Simulation summary

formula  space group  functional  elastic-constant Debye temperature TD [K]
tetragonal PbGaAlSe4  P4/nbm, No. 125  DFT-PBEsol  211.8
tetragonal Ag2Cu2TiS4  I-42m, No. 121  DFT-PBEsol  289.3
tetragonal Mg2CuAlSe4  I-42m, No. 121  DFT-PBEsol  258.2
monoclinic MoAsP  C2/m, No. 12  DFT-r2SCAN  495.5